Computed values

## Mo₁₆AgAu (C2/m)
PET-MAD-S 1.6 (machine-learned potential) results
volume per atom: 16.1 Å^3/atom

## KScIn2Br6 (R3), R3 order with 100% unlike pairs
MACE-MPA-0 (machine-learned potential) results
volume per atom: 38.7 Å^3/atom

## ordered Cs₀.₂₅Rb₀.₇₅GdSe₂ (R3̄m)
GGA-PBEsol results
volume per atom: 30.7 Å^3/atom

## Pb₂ScBiO₆ (R3̄), +1.5% strain applied along the [0001] axis
r²SCAN results
volume per atom: 14.3 Å^3/atom